Computed values

formula & space group & theory & R(450 nm) [%] & R(550 nm) [%] & R(633 nm) [%] & R(650 nm) [%] \\
\hline
orthorhombic Lu$_{3}$Ir$_{2}$Ge$_{3}$ & Cmcm, no. 63 & r²SCAN & 41 & 41 & 48 & 48 \\
HfZrNi & Ima2 & r²SCAN & 53 & 61 & 62 & 63 \\
hexagonal VRuRh & P6$_{3}$/mmc, no. 194 & r²SCAN & 70 & 69 & 71 & 70 \\
orthorhombic Ti$_{4}$PN$_{2}$ & Cmcm, no. 63 & r²SCAN & 51 & 58 & 60 & 60 \\